P on C's site next to interstitial H in 4H-SiC [P63mc] (4H polytype, charge +1, spin 1/2, on the hexagonal site of C, about Cs symmetry) was studied in PBEsol on HSE06 geometries (remark: this charge is never the stable one), where its total net spin on carbon atoms equals 0.27 electrons, its total net spin on hydrogen atoms equals 0.32 electrons, its total net spin on phosphorus atoms equals 0.11 electrons and its total net spin on silicon atoms equals 0.30 electrons.